Simulation summary

## AgBaTeF in P4/nmm, No. 129
r²SCAN+rVV10 with independent particles and HSE06's gap results
ion-clamped dielectric constant within the independent-particle approximation (IPA): 6.00
variation of the optical absorption onset with polarisation: 0.85 eV
theoretical maximum solar cell efficiency for a film 500 nm thick: 10.6 %
linear absorption coefficient at a wavelength of 589 nm: 0.00 per μm

## HIO3 in P212121
r²SCAN+D4 results
mass per unit volume: 4.55 g/cm3
energy above the convex hull of competing phases: 3 meV per atom
experiment: density 4.63 g/cm³ (α)

## ZrZnGa2 in P4/mmm, No. 123
DFT (r2SCAN) results
mass per unit volume: 7.45 g/cm3
energy above the convex hull of competing phases: -9 meV per atom
Fermi-level density of states: 0.22 per eV per atom

## LiTaWO6 in R3, No. 146
DFT (r2SCAN) results
total magnetic moment per atom: 0.00 μB/atom

## KPS2 in Pnma
HSE06+D3 results
formation energy from the elements: -0.84 eV per atom

## Li2Zr(CN2)3 in R-3c, No. 167
DFT (r2SCAN) results
mass per unit volume: 2.70 g/cm3
cohesive energy: 5.73 eV per atom

## heterogenite-3R (cobalt(III) oxyhydroxide)
PBEsol, harmonic results
lowest Γ-point optical phonon frequency (PBEsol, negative if imaginary): -333 cm-1
GGA-PBEsol frequency of the top Gamma-point phonon excluding the LO shift: 1300 cm-1
PBEsol frequency of the softest cell-doubling mode (negative values denote imaginary modes): -508 cm-1
largest imaginary phonon frequency from PBEsol (shown as negative, 0 if none): -508 cm-1
PBEsol highest phonon frequency ω_max: 1627 cm-1

## AuBr2F in C2/m, No. 12
r²SCAN+rVV10 results
total magnetic moment per atom: 0.00 μB/atom

## LaCl in R-3m
r²SCAN+rVV10 results
current spin polarization (I_maj − I_min)/(I_maj + I_min): 64 %
√⟨v_F²⟩: 2.24 10⁵ m/s
lowest Drude plasma frequency in any crystal direction: 0.22 eV
resistivity × mean free path (ρλ): 144.5 10⁻¹⁶ Ω m²
ρλ along the best axis: 101.4 10⁻¹⁶ Ω m²
highest ρλ among the transport axes: 951.5 10⁻¹⁶ Ω m²

## CaIn5Sn2 in P4/mmm
PBEsol with the coupling to phonons results
Sommerfeld coefficient: 20.70 mJ/(mol K²)

## Cs2Cd6As5 in I4/mmm, No. 139
DFT (r2SCAN) results
mass per unit volume: 5.82 g/cm3
energy above the convex hull of competing phases: 29 meV per atom
cohesive energy: 2.07 eV per atom
Fermi-level density of states: 0.33 per eV per atom

## BaCu2Te2 in Pnma, No. 62
DFT (r2SCAN) results
formation energy from the elements: -0.86 eV per atom

## Cr3Si-type Mo3Sn
isotropic Eliashberg theory in PBEsol results
isotropic Migdal–Eliashberg critical temperature: 0.8 K

## Nb3SnH2 in P42/mmc, No. 131
DFT (r2SCAN) results
total magnetic moment per atom: 0.00 μB/atom

## NbTc2Sb in Fm-3m, No. 225
DFT (r2SCAN) results
average volume per atom: 16.2 Å3/atom

## KNaS in Pnma, No. 62
DFT (r2SCAN) results
calculated band gap: 3.22 eV